Relaxed structures from a DFT study of these cases:
- C on O's site with added H near the interface of amorphous HfO2 on amorphous InGaZnO4
- C on O's site near the interface of amorphous HfO2 on amorphous InGaZnO4

They can include metastable forms and reference structures, such as a clean host or a free molecule. Learned potentials proposed many of the starting structures, and made any amorphous part.

A periodic cell (CGa20HHf40In20O159Zn20, charge +2, net moment 1 μB), relaxed in r2SCAN:
261
Lattice="11 0 0 0 11 0 0 0 26.3517" pbc="T T T"
O 7.8 1.03 0.058
O 5.996 8.387 0.112
In 1.684 9.316 0.232
O 5.144 0.072 0.448
O 4.364 5.696 0.417
Ga 0.835 4.336 0.732
O 3.396 8.262 0.657
In 9.44 2.178 0.877
O 10.336 5.591 0.884
Zn 5.198 2.011 0.984
O 0.186 7.958 1.127
O 7.594 9.764 1.537
Zn 6.962 7.515 1.589
O 7.151 5.437 1.703
In 4.817 9.553 1.809
In 1.862 1.046 1.901
In 9.672 9.556 1.863
O 0.722 10.295 1.861
O 0.773 2.862 2.015
O 1.823 5.375 1.988
Zn 7.224 0.574 2.078
O 3.644 2.157 2.204
In 3.623 6.595 2.17
O 6.601 2.411 2.327
Ga 8.968 5.514 2.252
O 8.765 7.458 2.315
Ga 0.647 6.785 2.488
O 9.222 3.671 2.645
O 9.217 0.878 2.657
O 5.334 7.737 2.777
O 3.194 10.449 2.818
Zn 2.928 3.78 2.901
Zn 6.164 4.186 2.877
O 1.993 7.821 3.158
O 5.835 10.839 3.431
O 4.504 4.898 3.478
Ga 1.635 9.613 3.583
Zn 4.222 0.935 3.699
O 10.457 5.94 3.652
Zn 8.153 2.426 3.798
In 0.1 3.857 3.803
O 10.315 9.29 3.935
O 1.233 0.595 4.108
O 7.702 5.949 4.528
In 9.123 7.601 4.528
In 10.199 0.371 4.59
O 1.999 3.996 4.611
In 5.815 7.091 4.699
Ga 6.834 10.337 4.861
O 6.805 3.244 4.988
O 3.72 6.824 5.035
O 7.264 8.602 5.026
O 8.187 0.616 5.25
O 10.218 2.61 5.196
O 3.769 1.708 5.406
O 2.111 9.434 5.462
In 3.661 4.79 5.565
Ga 7.311 4.76 5.886
Zn 5.486 2.149 5.994
In 2.043 0.612 6.087
Ga 3.05 8.026 6.191
O 5.684 5.547 6.328
O 6.019 0.073 6.38
O 9.929 7.53 6.491
O 10.977 10.713 6.508
Zn 0.432 8.787 6.74
Ga 10.659 3.036 6.932
O 4.768 8.479 6.872
Ga 7.781 0.954 7.082
O 0.137 4.747 7.381
O 8.424 4.815 7.36
O 1.846 7.444 7.446
Ga 9.813 6.063 7.545
Ga 4.897 10.177 7.512
O 1.032 1.904 7.614
O 6.532 2.29 7.647
O 3.327 4.467 7.609
Zn 5.635 6.927 7.704
O 9.236 2.114 7.767
O 3.175 10.784 7.751
Zn 1.776 5.602 8.071
O 8.468 10.584 8.141
In 10.45 0.377 8.436
O 7.334 7.115 8.62
O 0.706 9.569 8.892
In 7.886 3.437 8.953
Zn 2.089 2.289 9.124
O 5.716 10.592 9.12
In 7.866 8.973 9.189
Zn 5.536 1.575 9.254
Ga 4.249 4.53 9.272
O 4.627 6.443 9.304
O 10.386 6.643 9.278
Ga 2.464 10.038 9.301
O 3.971 2.653 9.611
O 6.133 4.393 9.996
Ga 0.08 8.258 10.048
O 2.48 5.413 10.062
O 3.735 8.931 10.065
O 7.179 1.896 10.252
O 2.311 0.479 10.391
O 10.15 0.88 10.411
O 9.258 3.906 10.467
In 6.452 6.458 10.529
Ga 3.25 7.141 10.514
O 9.454 8.928 10.605
Ga 9.758 5.647 10.715
Ga 5.241 9.808 10.768
O 1.397 2.806 10.9
O 6.649 8.615 10.941
O 1.536 7.85 11.098
In 8.337 0.573 11.319
Zn 0.689 0.503 11.52
Ga 1.747 4.473 11.586
O 8.3 6.349 11.573
In 3.276 1.949 11.664
Zn 6.582 3.094 11.818
O 0.096 5.271 11.905
O 4.63 6.881 11.944
O 5.254 1.441 12.032
O 3.535 4.049 12.108
C 5.531 0.14 12.182
In 9.939 3.171 12.379
In 8.75 8.361 12.562
O 0.525 9.916 12.617
O 8.058 2.112 12.838
Ga 4.41 5.35 12.963
Ga 1.171 8.269 13.028
O 8.443 10.425 13.02
O 10.934 1.527 13.132
O 6.165 4.543 13.096
H 5.793 10.826 13.204
O 2.781 0.909 13.449
O 10.508 7.453 13.389
O 1.281 3.894 13.536
Zn 5.592 7.953 13.457
Zn 7.867 5.679 13.59
O 2.142 6.731 13.567
O 7.334 7.514 13.781
O 9.455 4.541 13.933
Zn 10.406 10.701 13.91
Hf 0.358 5.67 14.133
Hf 1.479 2.096 14.468
Zn 3.195 10.316 14.509
Hf 7.66 0.925 14.635
O 4.446 8.662 14.726
O 4.394 5.681 14.786
O 5.837 2.212 15.017
O 1.803 8.896 14.952
Hf 5.758 4.219 15.28
O 9.292 10.986 15.419
O 6.555 10.577 15.491
Hf 3.046 7.204 15.572
O 0.884 0.387 15.679
O 7.369 5.227 15.697
O 8.543 2.361 15.796
O 2.905 2.74 15.802
O 0.144 2.91 15.822
O 10.221 6 15.823
O 1.683 5.621 15.9
Hf 9.234 4.255 16.132
O 3.982 10.814 16.225
Hf 4.572 1.636 16.571
Hf 10.187 1.285 16.713
Hf 5.552 9.29 16.65
Hf 0.93 9.64 16.829
O 5.254 3.933 17.132
O 7.146 8.045 17.081
O 4.397 7.622 17.167
O 10.44 8.193 17.158
O 1.967 7.834 17.26
Hf 1.767 3.471 17.411
Hf 0.42 6.399 17.462
O 10.812 4.314 17.645
O 8.323 4.646 17.924
O 10.357 10.594 17.889
Hf 6.913 6.075 17.986
O 5.795 1.42 18.082
Hf 8.79 8.796 18.195
O 2.173 10.266 18.223
O 0.95 1.915 18.347
O 3.387 2.396 18.303
O 9.268 1.992 18.38
O 2.019 5.21 18.576
O 5.08 9.775 18.615
O 7.826 10.486 18.631
Hf 3.329 8.542 18.956
Hf 5.186 3.266 19.166
O 8.069 7.141 19.2
Hf 9.776 3.784 19.347
O 10.495 6.1 19.346
O 5.727 5.334 19.356
Hf 2.452 0.868 19.607
Hf 9.496 0.432 19.713
Hf 6.173 0.198 19.804
O 1.496 7.838 19.766
O 9.805 8.994 19.997
O 6.776 2.566 20.191
O 4.464 1.292 20.356
Hf 1.299 5.805 20.392
O 8.53 4.774 20.51
O 4.135 7.565 20.526
O 0.414 0.221 20.564
O 2.894 9.977 20.551
O 0.382 4.015 20.695
O 9.591 2.23 20.84
O 4.13 3.894 20.772
Hf 9.177 6.656 20.949
O 7.959 0.209 21.012
Hf 0.626 9.174 21.085
O 2.189 2.025 21.301
O 5.883 9.873 21.471
Hf 4.547 5.777 21.584
Hf 7.48 3.548 21.78
O 0.043 7.012 21.791
Hf 0.316 2.23 21.892
O 7.843 7.817 21.871
O 2.455 5.962 22.009
O 6.415 5.247 22.165
Hf 4.053 9.247 22.222
Hf 4.041 2.356 22.29
Hf 7.801 9.767 22.434
O 1.973 8.715 22.583
O 10.003 9.563 22.569
O 3.933 0.229 22.812
O 6.061 2.449 22.882
O 8.839 5.559 22.855
O 4.962 7.386 23.042
O 4.052 4.31 23.192
O 8.605 2.881 23.343
O 0.551 0.8 23.448
O 0.32 3.388 23.53
Hf 7.167 6.697 23.538
Hf 1.442 6.989 23.48
O 8.44 0.055 24.047
O 7.146 8.718 24.126
O 3.183 2.123 24.262
Hf 9.608 4.403 24.399
Hf 10.33 10.411 24.398
O 6.051 0.288 24.534
O 3.877 9.269 24.488
Hf 7.184 2.012 24.62
O 0.008 6.016 24.594
O 2.874 6.355 24.722
Hf 4.056 0.246 24.843
O 5.814 5.817 24.834
O 0.548 8.616 24.892
Hf 1.137 2.057 25.005
Hf 3.935 4.346 25.159
O 8.419 6.32 25.254
Hf 4.518 7.429 25.29
O 5.497 3.036 25.697
O 8.172 3.593 25.702
Hf 7.206 10.014 25.786
O 10.723 0.797 25.923
O 10.695 3.331 25.946
Hf 10.089 7.255 25.889
O 9.238 9.223 25.914
O 2.205 3.683 26.003
O 2.326 0.393 26.107
Zn 6.8 4.89 26.243

A periodic cell (CGa20HHf40In20O159Zn20, charge +2, net moment 1 μB), relaxed in r2SCAN:
261
Lattice="11 0 0 0 11 0 0 0 26.3517" pbc="T T T"
O 7.866 1.026 0.058
O 6.041 8.397 0.114
In 1.719 9.313 0.231
O 4.387 5.691 0.436
O 5.177 0.084 0.466
Ga 0.884 4.332 0.727
O 3.427 8.254 0.666
In 9.519 2.167 0.861
O 10.4 5.605 0.899
Zn 5.215 2.022 0.98
O 0.21 7.963 1.129
O 7.635 9.762 1.542
Zn 6.977 7.498 1.589
O 7.186 5.432 1.677
In 4.835 9.55 1.804
In 1.882 1.041 1.885
In 9.699 9.54 1.853
O 0.739 10.292 1.861
Zn 7.249 0.59 2.035
O 0.774 2.846 2.002
O 1.846 5.354 2.017
O 3.657 2.154 2.204
Ga 9.001 5.513 2.224
In 3.631 6.591 2.179
O 6.608 2.423 2.336
O 8.778 7.446 2.326
Ga 0.651 6.768 2.483
O 9.244 3.677 2.622
O 9.234 0.896 2.65
Zn 6.162 4.212 2.828
O 5.346 7.731 2.785
O 3.202 10.435 2.826
Zn 2.949 3.772 2.917
O 1.993 7.812 3.158
O 5.845 10.85 3.383
O 4.519 4.883 3.493
Ga 1.628 9.607 3.571
Zn 4.223 0.923 3.691
O 10.464 5.934 3.665
Zn 8.155 2.449 3.762
In 0.107 3.85 3.791
O 10.313 9.286 3.937
O 1.229 0.608 4.093
In 9.108 7.594 4.522
In 10.193 0.378 4.56
O 1.997 3.961 4.627
O 7.666 5.961 4.555
In 5.782 7.097 4.72
Ga 6.845 10.335 4.801
O 6.838 3.226 5.012
O 3.679 6.775 5.02
O 7.252 8.604 5.025
O 8.184 0.612 5.22
O 10.199 2.626 5.194
O 3.749 1.714 5.394
O 2.06 9.422 5.456
In 3.646 4.753 5.592
Zn 5.487 2.147 5.917
Ga 7.28 4.764 5.894
In 1.999 0.645 6.068
Ga 2.979 7.986 6.145
O 5.981 0.09 6.286
O 5.635 5.516 6.346
O 9.88 7.536 6.508
O 10.948 10.746 6.492
Zn 0.381 8.803 6.721
O 4.72 8.454 6.791
Ga 10.611 3.056 6.929
Ga 7.757 0.959 7.028
O 0.081 4.756 7.426
O 8.369 4.821 7.389
O 1.802 7.429 7.434
Ga 4.825 10.174 7.363
O 0.982 1.927 7.612
O 6.493 2.27 7.631
Ga 9.755 6.074 7.568
O 3.274 4.448 7.657
Zn 5.542 6.912 7.708
O 3.124 10.788 7.709
O 9.179 2.141 7.773
Zn 1.733 5.603 8.087
O 8.437 10.609 8.101
In 10.406 0.391 8.425
O 7.251 7.126 8.599
O 0.599 9.539 8.834
In 7.785 3.416 8.933
O 5.701 10.576 8.946
Zn 5.447 1.533 9.141
In 7.802 8.993 9.111
Zn 1.992 2.3 9.153
Ga 2.356 10.024 9.231
Ga 4.175 4.541 9.324
O 4.542 6.457 9.32
O 10.277 6.633 9.321
O 3.932 2.615 9.631
O 6.072 4.446 9.987
Ga 10.965 8.275 10.042
O 3.631 8.919 9.972
O 2.418 5.408 10.135
O 2.157 0.462 10.318
O 10.07 0.954 10.385
O 6.929 1.882 10.358
In 6.371 6.542 10.534
Ga 3.164 7.152 10.549
Ga 5.143 9.834 10.545
O 8.929 3.929 10.621
O 9.35 8.986 10.569
Ga 9.615 5.651 10.759
O 6.552 8.697 10.847
O 1.384 2.775 10.945
O 1.44 7.913 11.088
In 8.297 0.664 11.332
Zn 0.604 0.594 11.555
In 3.319 1.853 11.593
O 8.2 6.442 11.596
Zn 6.75 3.382 11.719
Ga 1.699 4.433 11.666
O 10.971 5.186 11.894
O 4.54 6.909 11.967
O 3.531 3.974 12.11
C 4.981 10.93 12.136
H 5.559 0.779 12.544
In 9.824 3.234 12.494
In 8.649 8.462 12.539
O 0.233 9.937 12.556
O 7.908 2.168 12.871
Ga 4.449 5.304 12.904
Ga 1.036 8.329 12.98
O 4.559 10.036 13.036
O 8.056 10.492 12.978
O 6.178 4.607 13.108
O 10.79 1.566 13.172
O 2.614 1.028 13.348
O 10.391 7.475 13.373
Zn 5.471 8.265 13.418
O 2.001 6.705 13.464
O 1.199 3.941 13.579
Zn 7.749 5.836 13.735
O 7.198 7.671 13.744
O 9.369 4.622 13.992
Zn 10.305 10.743 13.982
Hf 0.207 5.721 14.158
Zn 3.132 10.411 14.353
Hf 1.408 2.168 14.501
Hf 7.42 0.973 14.639
O 4.248 5.546 14.731
O 1.867 8.904 14.698
O 5.646 2.276 15.026
O 4.65 8.299 15.184
Hf 2.968 7.143 15.291
Hf 5.657 4.248 15.398
O 8.98 10.9 15.375
O 0.685 0.335 15.53
O 8.405 2.369 15.723
O 7.323 5.233 15.662
O 6.096 10.862 15.733
O 1.617 5.662 15.833
O 2.864 2.644 15.85
O 0.043 2.824 15.895
O 10.171 6.027 15.918
Hf 9.164 4.281 16.214
O 3.376 10.752 16.21
Hf 9.991 1.182 16.59
Hf 4.541 1.317 16.552
Hf 5.767 9.063 16.749
Hf 1.233 9.742 16.789
O 7.453 8.098 16.917
O 2.344 7.883 17.118
O 10.755 8.261 17.14
O 5.354 4.237 17.312
Hf 1.766 3.372 17.506
Hf 0.567 6.417 17.47
O 10.865 4.338 17.65
O 5.009 7.393 17.805
O 10.462 10.615 17.817
O 5.848 1.471 18.049
O 8.27 4.639 17.955
Hf 6.716 6.128 18.134
Hf 8.99 8.769 18.146
O 9.314 2 18.302
O 3.462 2.295 18.277
O 2.173 10.239 18.407
O 5.099 9.897 18.535
O 1.014 1.965 18.623
O 2.093 5.162 18.556
O 7.951 10.435 18.572
Hf 3.517 8.498 19.025
Hf 5.213 3.221 19.171
O 8.08 7.195 19.186
Hf 9.809 3.798 19.319
O 10.558 6.119 19.32
Hf 9.64 0.435 19.657
Hf 2.546 0.845 19.695
O 5.804 5.305 19.666
O 1.636 7.765 19.681
Hf 6.295 0.242 19.771
O 9.953 8.941 19.967
O 6.833 2.504 20.173
O 4.547 1.272 20.374
Hf 1.367 5.77 20.393
O 8.599 4.789 20.533
O 0.486 0.181 20.62
O 4.253 7.587 20.64
O 2.996 9.927 20.617
O 0.415 4.026 20.71
O 9.662 2.22 20.771
O 4.151 3.829 20.792
O 8.093 0.174 20.943
Hf 9.238 6.691 20.915
Hf 0.764 9.128 21.044
O 2.255 1.997 21.379
O 5.973 9.915 21.448
Hf 4.661 5.717 21.592
Hf 7.535 3.528 21.749
O 0.145 7.016 21.749
Hf 0.363 2.23 21.878
O 7.886 7.82 21.857
O 2.54 5.932 21.991
Hf 4.115 2.331 22.325
O 6.503 5.196 22.269
Hf 4.166 9.222 22.258
Hf 7.886 9.769 22.404
O 2.063 8.685 22.593
O 10.068 9.541 22.564
O 4.017 0.218 22.838
O 6.149 2.411 22.877
O 8.95 5.628 22.86
O 5.074 7.375 23.085
O 4.141 4.284 23.209
O 8.699 2.886 23.279
O 0.6 0.807 23.45
O 0.398 3.392 23.519
Hf 1.523 6.962 23.46
Hf 7.245 6.706 23.556
O 8.508 0.096 24.017
O 7.25 8.738 24.122
O 3.254 2.113 24.297
Hf 9.686 4.411 24.355
Hf 10.394 10.409 24.371
O 3.947 9.255 24.508
O 6.114 0.281 24.558
Hf 7.29 1.979 24.584
O 0.089 6.011 24.598
O 2.944 6.331 24.709
Hf 4.116 0.231 24.865
O 5.888 5.826 24.878
O 0.607 8.616 24.884
Hf 1.196 2.061 24.998
Hf 3.999 4.334 25.176
O 8.488 6.318 25.269
Hf 4.575 7.408 25.303
O 8.249 3.572 25.645
O 5.571 3.047 25.713
Hf 7.268 10.005 25.786
O 10.784 0.805 25.92
O 10.754 3.347 25.928
Hf 10.154 7.261 25.868
O 9.298 9.236 25.908
O 2.266 3.674 26.021
O 2.372 0.375 26.114
Zn 6.87 4.829 26.225

A periodic cell (CGa20HHf40In20O159Zn20, charge +3), relaxed in r2SCAN:
261
Lattice="11 0 0 0 11 0 0 0 26.3517" pbc="T T T"
O 7.859 1.083 0.099
O 6.034 8.451 0.097
In 1.691 9.362 0.237
O 5.182 0.12 0.504
O 4.401 5.701 0.452
Ga 0.859 4.368 0.705
O 3.418 8.319 0.654
In 9.547 2.168 0.883
O 10.38 5.642 0.913
Zn 5.192 2.044 0.957
O 0.195 7.997 1.146
O 7.202 5.513 1.589
Zn 6.983 7.571 1.555
O 7.636 9.803 1.556
In 4.826 9.605 1.839
In 1.885 1.08 1.916
In 9.695 9.539 1.879
O 0.733 10.33 1.901
O 0.72 2.861 1.984
O 1.832 5.395 1.99
Zn 7.218 0.615 2.095
In 3.592 6.674 2.114
O 3.645 2.216 2.217
Ga 8.981 5.561 2.256
O 6.487 2.468 2.43
O 8.757 7.489 2.368
Zn 6.031 4.313 2.51
Ga 0.64 6.802 2.503
O 9.208 3.726 2.623
O 5.334 7.768 2.745
O 9.148 0.992 2.758
Zn 2.938 3.86 2.859
O 3.216 10.512 2.869
O 1.996 7.848 3.169
O 4.538 4.992 3.469
O 5.876 10.873 3.52
Ga 1.651 9.653 3.598
Zn 4.28 1.026 3.713
Zn 8.073 2.544 3.726
O 10.464 5.967 3.689
In 0.079 3.859 3.785
O 10.283 9.316 3.971
O 1.204 0.64 4.139
O 7.685 5.887 4.443
In 9.073 7.625 4.541
In 10.156 0.407 4.615
O 1.992 3.998 4.569
In 5.776 6.987 4.61
Ga 6.79 10.279 4.977
O 3.719 6.839 5.123
O 7.166 8.517 5.105
O 10.208 2.646 5.224
O 7.019 2.997 5.304
O 3.791 1.779 5.449
O 8.226 0.381 5.468
In 3.638 4.772 5.539
O 2.087 9.472 5.477
Ga 7.314 4.719 5.801
In 2.024 0.682 6.089
Zn 5.507 2.09 6.102
Ga 3.022 8.071 6.229
O 5.677 5.451 6.291
O 5.99 0.051 6.538
O 9.831 7.62 6.539
O 10.946 10.764 6.56
Zn 0.387 8.846 6.7
Ga 10.609 3.091 6.944
O 4.694 8.508 7.014
Ga 7.76 0.927 7.184
O 8.43 4.87 7.276
O 1.744 7.501 7.429
O 0.065 4.792 7.471
O 0.973 1.969 7.65
O 3.247 4.532 7.563
Ga 9.775 6.138 7.566
Zn 5.557 6.868 7.636
Ga 4.804 10.198 7.663
O 9.181 2.175 7.835
O 3.077 10.843 7.763
O 6.51 2.199 7.94
Zn 1.721 5.665 8.017
In 10.458 0.45 8.475
O 8.375 10.699 8.482
O 7.266 6.997 8.582
In 7.824 3.603 8.813
O 0.599 9.619 8.967
In 7.857 8.828 9.069
Ga 4.092 4.577 9.238
Zn 5.313 1.629 9.335
Zn 1.88 2.324 9.26
O 4.579 6.405 9.279
O 10.186 6.703 9.348
Ga 2.36 10.101 9.307
O 5.415 10.71 9.351
O 3.78 2.763 9.607
O 3.568 8.855 9.919
O 6.162 4.388 9.955
O 2.387 5.43 10.044
Ga 10.969 8.311 10.113
O 2.292 0.537 10.437
O 10.198 0.991 10.476
Ga 3.142 7.122 10.509
In 6.333 6.528 10.551
O 9.314 9.014 10.632
O 8.845 3.871 10.66
Ga 9.581 5.64 10.768
O 6.566 8.674 10.78
Ga 4.998 9.631 10.839
O 1.24 2.884 11.002
In 8.432 0.136 11.074
O 1.426 7.828 11.106
O 5.641 1.853 11.332
O 8.174 6.415 11.597
Zn 0.738 0.457 11.668
In 3.432 2.013 11.666
Zn 6.813 3.632 11.719
Ga 1.75 4.553 11.651
O 10.996 5.218 11.825
O 4.537 6.878 11.888
C 6.637 1.106 11.964
O 3.52 4.085 12.097
In 10.231 3.13 12.209
H 6.168 0.295 12.547
O 0.257 9.811 12.55
O 4.607 9.818 12.613
In 8.713 8.347 12.664
O 7.404 1.959 12.791
Ga 4.43 5.38 12.962
Ga 1.088 8.218 12.988
O 8.359 10.404 13.08
O 10.774 1.448 13.207
O 6.155 4.669 13.165
O 2.703 1.01 13.284
O 2.044 6.539 13.409
O 10.438 7.377 13.408
Zn 5.561 8.354 13.44
O 1.163 3.811 13.536
Zn 7.817 5.737 13.771
O 7.207 7.576 13.789
O 9.418 4.439 13.854
Zn 10.226 10.64 13.968
Hf 0.201 5.589 14.147
Zn 3.354 10.274 14.104
Hf 1.422 2.034 14.511
O 1.952 8.81 14.614
Hf 7.401 0.819 14.691
O 4.244 5.483 14.79
O 5.617 2.196 15.094
O 4.678 8.243 15.18
Hf 2.986 7.085 15.285
Hf 5.667 4.17 15.411
O 0.647 0.24 15.467
O 8.926 10.767 15.509
O 8.413 2.27 15.645
O 7.372 5.101 15.633
O 6.048 10.752 15.707
O 2.858 2.586 15.841
O 1.602 5.612 15.809
O 0.073 2.739 15.91
O 10.137 5.918 15.868
O 3.311 10.705 16
Hf 9.173 4.161 16.199
Hf 4.49 1.222 16.545
Hf 9.993 1.089 16.583
Hf 1.315 9.705 16.72
Hf 5.811 8.952 16.757
O 7.5 8.003 16.907
O 2.378 7.841 17.095
O 10.782 8.218 17.075
O 5.402 4.249 17.332
Hf 0.546 6.364 17.431
Hf 1.757 3.334 17.491
O 10.866 4.297 17.636
O 5.04 7.336 17.818
O 10.532 10.57 17.829
O 8.293 4.571 17.948
O 5.845 1.429 18.022
Hf 9.032 8.733 18.12
O 3.465 2.256 18.25
Hf 6.75 6.061 18.154
O 9.327 1.96 18.27
O 2.27 10.26 18.321
O 2.089 5.137 18.529
O 5.112 9.866 18.487
O 7.978 10.388 18.543
O 1.021 1.964 18.662
Hf 3.538 8.471 19.009
Hf 5.213 3.181 19.153
O 8.11 7.164 19.182
Hf 9.825 3.758 19.313
O 10.577 6.105 19.301
Hf 9.675 0.397 19.64
Hf 6.314 0.224 19.735
Hf 2.555 0.825 19.69
O 5.843 5.266 19.696
O 1.658 7.763 19.664
O 9.974 8.911 19.957
O 6.841 2.479 20.15
O 4.556 1.257 20.356
Hf 1.38 5.758 20.367
O 8.634 4.769 20.54
O 0.519 0.146 20.61
O 4.271 7.57 20.627
O 3 9.906 20.591
O 9.703 2.178 20.739
O 0.424 4.022 20.716
O 4.159 3.816 20.78
O 8.107 0.157 20.909
Hf 9.254 6.692 20.905
Hf 0.787 9.102 21.031
O 2.267 1.984 21.379
O 5.976 9.919 21.427
Hf 4.669 5.706 21.583
Hf 7.509 3.536 21.721
O 0.163 7.017 21.734
O 7.894 7.838 21.839
Hf 0.38 2.222 21.869
O 2.546 5.926 21.979
Hf 4.178 9.23 22.243
Hf 4.117 2.332 22.319
O 6.512 5.21 22.278
Hf 7.893 9.782 22.392
O 2.076 8.681 22.592
O 10.054 9.556 22.57
O 4.026 0.228 22.835
O 6.152 2.415 22.875
O 8.964 5.673 22.859
O 5.075 7.404 23.073
O 8.709 2.899 23.222
O 4.148 4.288 23.206
Hf 1.538 6.955 23.445
O 0.603 0.816 23.462
O 0.412 3.397 23.509
Hf 7.249 6.744 23.535
O 8.502 0.13 24.033
O 7.248 8.775 24.114
O 3.249 2.12 24.294
Hf 9.711 4.411 24.3
Hf 10.391 10.422 24.369
O 3.951 9.279 24.492
O 6.108 0.316 24.592
Hf 7.306 2.001 24.57
O 0.098 6.022 24.601
O 2.957 6.35 24.714
Hf 4.115 0.249 24.862
O 5.874 5.866 24.856
O 0.604 8.639 24.89
Hf 1.202 2.075 25.006
Hf 4.009 4.358 25.174
O 8.475 6.377 25.264
Hf 4.58 7.451 25.281
O 8.259 3.604 25.578
O 5.572 3.074 25.713
Hf 7.279 10.042 25.793
O 10.791 0.814 25.939
O 10.744 3.366 25.916
Hf 10.158 7.277 25.863
O 9.296 9.258 25.921
O 2.265 3.7 26.025
O 2.381 0.405 26.137
Zn 6.967 4.926 26.125
